Computed values

compound & case & method & remark & stretching force constant between Fe and C (the nearest C) [eV/Å²] & stretching force constant between Fe and C (the 2nd to 4th nearest C) [eV/Å²] & stretching force constant between Fe and Si (the 3 nearest Si) [eV/Å²] & stretching force constant between Fe and Si (the 4th to 6th nearest Si) [eV/Å²] \\
\hline
β-silicon carbide & Fe(i) defect, neutral defect with 2 unpaired electrons & GGA-PBEsol & from a small supercell, whose images affect the defect strongly; the force constants are rough & 15.6 & 9.7 & 7.2 & 4.1 \\